First-principles data

Task: estimate the r²SCAN result for Zn₄Pt₅Co (No. 123).
Answer: L* (CIELAB colour) 81, CIELAB red-green coordinate a* 0.00, CIELAB yellow-blue coordinate b* 4 and colour coordinate C* (CIELAB) 4

Q: What does r²SCAN give for Ba6Cd2In (Fmmm)?
A: The enthalpy of formation is -0.32 eV per atom.

Task: estimate the r2SCAN+U+rVV10 result for K2CuBr2Cl2 (Fmmm).
Answer: K-site Vzz 0.39 ×10²¹ V/m², K quadrupolar asymmetry parameter ηQ 0.96, modulus of the potassium nuclear quadrupole coupling e²Qq/h 0.572 MHz, frequency of the uppermost K NQR line 0.327 MHz, Cu-site Vzz -6.23 ×10²¹ V/m² and Cu quadrupolar asymmetry parameter ηQ 0.13

Task: estimate the HSE result for Mn₂K₃Br₈ (No. 166).
Answer: computed Eg (one spin channel) 5.36 eV

Q: What does r²SCAN give for L10 CoPt (P4/mmm)?
A: The G is 98.2 GPa, the Young's modulus of elasticity is 258 GPa, the lateral contraction ratio ν is 0.31, the volumetric mass density is 15.8 g/cm³, the bulk modulus is 229 GPa and the universal anisotropy index A^U is 1.6.
Experiment gives CoPt (phase not stated) a Young's modulus of 196.13 GPa (tempered after quenching, partly ordered). Experiment gives CoPt (phase not stated) a density of 15.7 g/cm³ (X-ray density).

Task: estimate the r²SCAN result for IrY₄Se₂S (No. 74).
Answer: mean Bader charge on yttrium atoms 1.77 e, mean Bader charge on iridium atoms -2.48 e, mean Bader charge on selenium atoms -1.49 e and mean Bader charge on sulfur atoms -1.60 e

Q: What does r2SCAN+rVV10 shifted to the HSE06 gap give for Cs5AlH8 (I-4)?
A: The ordinary index no at 589 nm (E ⊥ c) is 1.71 and the index of refraction along c at a wavelength of 589 nm is 1.66.

Q: What does r²SCAN give for CuLa₂N (No. 63)?
A: The width of the hyperbolic region is 0.00 eV and the mean interband ε″ (800–2500 nm) is 28.

Task: estimate the r²SCAN result for AuPdV (No. 107).
Answer: real part ε1 of the complex permittivity for 633 nm light 0.08 and ε2 at 633 nm 19

Q: What does r²SCAN give for SnAu₂Sb (No. 47)?
A: The free-carrier plasma energy without interband screening is 9.48 eV, the unscreened plasma energy (minimum over polarisation directions) is 9.20 eV, the lowest plasmon excitation energy is 9.95 eV, the −ε1/ε2 at 633 nm is 0.96, the solar energy absorption of an opaque layer is 15 % and the T_lum (film thickness 10 nm) is 14 %.

Task: estimate the r²SCAN result for Ru₂VY (No. 123).
Answer: average atomic basin volume of yttrium from Bader analysis 14.1 Å3, average atomic basin volume of vanadium from Bader analysis 9.7 Å3 and average atomic basin volume of ruthenium from Bader analysis 20.8 Å3

Task: estimate the r²SCAN result for NiPd (R-3m).
Answer: real part ε1 of the complex permittivity for 633 nm light -16 and ε2 at 633 nm 23